Task: estimate the r2SCAN result for a single interstitial Sc atom in a-Si$_{2}$N$_{2}$O (net charge +2, mean of per-cell minimum-energy sites) (remark: this method missed its lab check; a learned potential made the glass; charge or spin leaves the guest in some cells; the guest binds to a flaw of the glass in some cells).
Answer: first-neighbour distance of the Sc atom 1.95 Å